| formula | symmetry | case | functional | remark | result |
|---|---|---|---|---|---|
| PtZnAg7 | Imm2 | - | PET-OMat-S (machine-learned potential) | - | volume 17.1 Å³/atom |
| B2 PdIn | - | Na_In, site fraction 1/16 | PBEsol | doubtful | substitution energy 0.48 eV |
| K3Mn2O8 | R-3m | neutral V_Mn, supercell of 26 atoms | r²SCAN | - | mean outward shift of the defect site's first shell of neighbours -0.331 Å; largest shift of a host atom 0.442 Å |
| Cs2HfCl5I | I4mm | - | PBEsol | - | hole mass (harmonic mean over directions) 0.898 m_e; shear modulus (Hill average) 5.91 GPa; Young's modulus (Hill average) 14.92 GPa; elastic constant C11 19.83 GPa; elastic constant C12 5.42 GPa; elastic constant C13 7.41 GPa |
| HoH2O2Cl | P2_1/m | (010) face, film thickness 3.6 Å | PBEsol+SOC | - | calculated band gap 0.62 eV |
| D03 Ta3W | Fm-3m | (110) face, film thickness 4.6 Å | r²SCAN+SOC | - | density of states within about 0.2 eV of the Fermi level 1.321 states/eV per atom |
| Fe3CoNi12 | P4/mmm | - | r²SCAN | - | density of states within about 0.4 eV of the Fermi level 0.729 states/eV per atom; spin polarisation near the Fermi level -62.50 %; largest spin moment on one atom 3.200 μB |
| HgZn2O3 | Fdd2 | Cd_Zn (site 1 of 3), site fraction 1/8 | PBEsol | - | calculated gap between filled and empty levels 0.025 eV |
| stishovite (SiO2) | - | Pt_Si, site fraction 1/16 | LDA | doubtful: it includes the strain energy of another functional's geometry | substitution energy 7.34 eV |
| Sn2Si5C4Ge3 | P1 | neutral V_Si (site 2 of 5), supercell of 28 atoms | LAK | - | density of states within about 0.4 eV of the Fermi level 0.101 states/eV per atom |
| Sr2AuBi | Fm-3m | (110) face, film thickness 5.6 Å | HSE06 | - | surface energy 0.49 J/m2 |
| delafossite CuAlO2 | R-3m | W substituting for Al, 1 in 13 | HSE06 | - | calculated widest gap near the Fermi level 2.033 eV; calculated gap between filled and empty levels 2.033 eV; net spin moment of the cell 3 μB; largest spin moment on one atom 1.649 μB |
| Hf2Co3Al | P63/mmc | (10-10) surface, 13.0 Å film | r²SCAN | doubtful: the cells may be in different spin or electronic states, so their differences needn't come from the stated change | surface energy 2.67 J/m2 |
| Cd5ZnSTe5 | P3m1 | neutral V_Cd (site 4 of 5), pure-element reservoirs, 36-atom supercell | PET-OMat-S (machine-learned potential) | - | defect formation energy 2.46 eV |
| Co2PtNi2 | R-3m | (10-11) surface, 4.4 Å film | PET-OMat-S (machine-learned potential) | - | surface energy 2.11 J/m2 |
| CrB-type ScSi | - | W_Sc, site fraction 1/14 | r²SCAN+SOC | - | density of states within about 0.4 eV of the Fermi level 0.480 states/eV per atom |
| Ti2Te3Se3 | Pm | - | r²SCAN+D3(BJ) | - | mean distance from Se to its 4 nearest neighbours 2.740 Å; mean distance from Te to its 4 nearest neighbours 2.833 Å |
| LaAu3 | P6_3/mmc | - | r²SCAN | - | density of states within about 0.4 eV of the Fermi level 0.358 states/eV per atom; shear modulus (Hill average) 25.44 GPa; Young's modulus (Hill average) 69.48 GPa; elastic constant C11 100.4 GPa; elastic constant C12 61.03 GPa; elastic constant C13 87.11 GPa |
| CsMgH3 | R-3m | Na substituting for Mg (site 1 of 2), 8.33% Na | HSE06 | - | largest spin moment on one atom 0.053 μB |
| YSc2ZrSb2 | I4mm | neutral Zr vacancy, 30-atom cell, from the pure elements | TM | doubtful: it includes the strain energy of another functional's geometry | defect formation energy 2.11 eV |
| Nb2TiMoC4 | I-4m2 | - | r²SCAN+D3(BJ)-ATM | - | density of states within about 0.2 eV of the Fermi level 0.392 states/eV per atom |
| InSe3 | P1 | two-dimensional crystal, thickness of 2 layers | HSE06+D3 | doubtful | ionization energy 5.44 eV |
| Ba3Si2GeO9 | R-3m | - | LDA | - | hole mass (harmonic mean over directions) 1.447 m_e |
| Ag3Cu2 | R-3m | (10-11) face, film thickness 12.0 Å | r²SCAN+D4 | - | work function 4.21 eV |
| Ta4VN5 | P-6m2 | neutral O interstitial, 40-atom cell | HSE06 | - | density of states within about 0.4 eV of the Fermi level 0.049 states/eV per atom |
| Hf5In2 | C2/m | - | r²SCAN | without LO-TO splitting | top optical phonon 162 cm-1 |
| Sc5RuPd4 | P4/mmm | (110) face, film thickness 4.6 Å | HSE03 | - | density of states within about 0.2 eV of the Fermi level 0.594 states/eV per atom |
| La2ZnPtO6 | P2_1/c | - | r²SCAN | - | volume 12.6 Å³/atom |
| BaMnPF | P4/nmm | (100) face, film thickness 3.9 Å | PBEsol | - | surface energy 0.94 J/m2 |
| Pd3Ag | P6_3/mmc | (0001) face, film thickness 6.9 Å | vdW-DF-cx | doubtful | work function 5.24 eV |
| Ta3Mo5 | R3m | neutral Ta-on-Mo antisite (site 1 of 5), 32-atom cell, Ta-rich | rVV10 | doubtful: it includes the strain energy of another functional's geometry | defect formation energy -0.33 eV |
| MgHgZn2Se2S2 | Cm | - | vdW-DF-C09 | - | energy of mixing from MgHgZn2Se4 and MgHgZn2S4 in the Cm structure 3.311 meV/atom |